Calculations on MgZnO2 in P3m1 (+0.75% biaxial strain in the (0001) plane) with DFT (LDA) yield a strain energy per atom of 0.907 meV atom⁻¹ and a half-trace of the in-plane stress tensor (compression negative) of 1.580 GPa.

Calculations on rhombohedral Li3Ga2 in No. 166 (+1.8% shear, axes [0001] and [11-20]) with MACE-MPA-0 (machine-learned potential) yield a strain energy per atom of 0.406 meV atom⁻¹ and a σ_shear of 0.477 GPa.

With MACE-MPA-0 (machine-learned potential), we obtain for tetragonal BaCu2Se2 in No. 139 ((001) biaxial strain, ε = -1%) a strain energy per atom of 1.090 meV atom⁻¹ and a half-trace of the in-plane stress tensor (compression negative) of -0.799 GPa.

Calculations on fluorite-type cobalt disilicide (+2% uniaxial deformation along [110], cell otherwise fixed) with GFN1-xTB (tight binding) yield a strain energy per atom of 4.086 meV atom⁻¹ and a uniaxial tensile stress (negative in compression) of 4.549 GPa.

With AM05, we obtain for wurtzite GaN in P63mc (-1% uniaxial strain along [0001]) a strain energy per atom of 1.179 meV atom⁻¹ and a uniaxial tensile stress (negative in compression) of -3.279 GPa.

With revPBE, we obtain for tetragonal B2NAs in No. 115 (-3% [110] uniaxial strain) a strain energy per atom of 9.015 meV atom⁻¹ and a uniaxial tensile stress (negative in compression) of -9.825 GPa.

Calculations on 3R-copper aluminum oxide ((0001) biaxial strain, ε = -3%) with DFT-PBEsol yield a strain energy per atom of 21.70 meV atom⁻¹ and a half-trace of the in-plane stress tensor (compression negative) of -12.02 GPa.

Calculations on AlB2-type magnesium diboride in No. 191 ((11-20) biaxial strain, ε = -0.8%) with PET-OMat-S (machine-learned potential) yield a strain energy per atom of 1.804 meV atom⁻¹ and a half-trace of the in-plane stress tensor (compression negative) of -3.541 GPa.

Calculations on tetragonal Ge3Si in No. 115 (+4.5% uniaxial deformation along [001], cell otherwise fixed) with SevenNet-l3i5 (machine-learned potential) yield a strain energy per atom of 14.78 meV atom⁻¹ and a uniaxial tensile stress (negative in compression) of 4.485 GPa.

Calculations on w-indium nitride ((0001) biaxial strain, ε = -3%) with GFN1-xTB (tight binding) yield a strain energy per atom of 13.51 meV atom⁻¹ and a half-trace of the in-plane stress tensor (compression negative) of -4.269 GPa.

Calculations on cubic W (tungsten) in No. 229 (+2% (111) biaxial strain, out-of-plane dimension fixed) with MACE-MPA-0 (machine-learned potential) yield a strain energy per atom of 29.67 meV atom⁻¹ and a half-trace of the in-plane stress tensor (compression negative) of 13.79 GPa.

With Stillinger-Weber (force field), we obtain for wurtzite zinc sulfide (-1% [0001] uniaxial strain) a strain energy per atom of 0.421 meV atom⁻¹ and a uniaxial tensile stress (negative in compression) of -0.684 GPa.

With PBEsol+D3, we obtain for zinc-blende cadmium telluride (+0.8% [110] uniaxial strain) a strain energy per atom of 0.241 meV atom⁻¹ and a uniaxial tensile stress (negative in compression) of 0.271 GPa.

Calculations on cubic BAs in F-43m (-1.2% biaxial strain in the (110) plane) with DFT (LDA) yield a strain energy per atom of 4.495 meV atom⁻¹ and a half-trace of the in-plane stress tensor (compression negative) of -4.625 GPa.

Calculations on rhombohedral HfSiC2 in No. 160 (-1% [0001] uniaxial strain) with DFT (r2SCAN) yield a strain energy per atom of 1.399 meV atom⁻¹ and a uniaxial tensile stress (negative in compression) of -3.397 GPa.

With PBEsol+D3, we obtain for antiperovskite potassium auride oxide ((001) biaxial strain, ε = -0.5%) a strain energy per atom of 0.232 meV atom⁻¹ and a half-trace of the in-plane stress tensor (compression negative) of -0.280 GPa.